Calculated properties

When Ag2Be3S4 [P-4m2] is calculated with DFT (PBE), the calculated bandgap is 0.9 eV. We ran HSE06 hybrid DFT on Mn7SiO12 [P42/nmc] and found that its net spin moment is 1.4 μB per atom. We ran HSEsol on Cs2CdI2Cl2 [I4/mmm] and found that its formation energy per atom is -1.6 eV atom⁻¹. We ran HSE06 hybrid DFT on RbPmF4 [P4/mmm] (remark: 4f levels left out) and found that its calculated minimum direct band gap is 8.84 eV. When Sr2InReO6 [P21/c] is calculated with r2SCAN meta-GGA, the maximum spin polarization of the current over all directions is 0.0 %, the largest altermagnetic band splitting is 0.00 eV, the average AM spin splitting is 0.000 eV and the stabilization energy of the best altermagnetic state over the best non-altermagnetic state is -17.3 meV per magnetic atom. When NaTaF6 [Fm-3m] is calculated with DFT (PBE), the mass density is 3.42 g cm⁻³, the energy relative to the most stable decomposition products is -101 meV/atom and the E_coh is 5.27 eV atom⁻¹. When PbSO3 [Pnma] is calculated with r2SCAN meta-GGA, the net spin moment is 0.0 μB per atom. When GdW2O7(OH) [Pc] is calculated with r²SCAN+U, the formation energy per atom is -2.5 eV atom⁻¹. When Hg3ZnTe4 [I-42m] is calculated with HSE06 hybrid DFT, the calculated bandgap is 0.5 eV. We ran r2SCAN meta-GGA on Li2PdIn [F-43m] and found that its V/N is 16 Å³ per atom. We ran r2SCAN meta-GGA on LuNi3S4 [Pm-3n] (nonmagnetic calculation) and found that its bulk modulus B0 is 117 GPa. We ran r²SCAN+rVV10 on Na2MnTeO6 [P-31c] and found that its V/N is 12 Å³ per atom. We ran r²SCAN+U+rVV10 on LiMnO2 [I41/amd] and found that its net spin moment is 0.0 μB per atom. When AgMgGaF6 [Imma] is calculated with r2SCAN meta-GGA, the mass density is 3.99 g cm⁻³, the energy relative to the most stable decomposition products is 24 meV/atom and the E_coh is 4.23 eV atom⁻¹. When AlMo(BO3)2 [R-3] is calculated with r²SCAN+U, the mass density is 4.44 g cm⁻³ and the energy relative to the most stable decomposition products is -6 meV/atom. We ran r2SCAN meta-GGA on AlB2-type NbB2 and found that its formation energy per atom is -0.8 eV atom⁻¹. As measured, it has a formation enthalpy of -60 kcal/mol (298 K). When InIrS [P21/c] is calculated with r2SCAN meta-GGA, the formation energy per atom is -0.3 eV atom⁻¹. When Li2PdO3 [C2/m] is calculated with DFT (PBE), the formation energy per atom is -1.3 eV atom⁻¹. We ran r2SCAN meta-GGA on MgMnBi [P21/m] and found that its largest atom-resolved magnetic moment is 3.92 Bohr magnetons, its net magnetization is 0.00 T, its spin polarization ratio at the Fermi energy (absolute value) is 0.0 % and its min(E_non-FM) − EFM is -7.6 meV per magnetic atom. We ran r²SCAN+rVV10 on TlCuMn2Te3 [Cmme] and found that its calculated minimum direct band gap is 1.17 eV. When half-Heusler LiCdAs is calculated with r²SCANh, the calculated bandgap is 0.9 eV. We ran DFT (PBE) on Sc3Al8Si [P4/mmm] and found that its V/N is 17 Å³ per atom. When Ag2MnTeO6 [R3] is calculated with r²SCAN+U, the formation energy per atom is -1.1 eV atom⁻¹. We ran r²SCAN+rVV10 on YCuS2 [P212121] and found that its mass density is 4.55 g cm⁻³, its energy relative to the most stable decomposition products is 65 meV/atom and its E_coh is 5.22 eV atom⁻¹.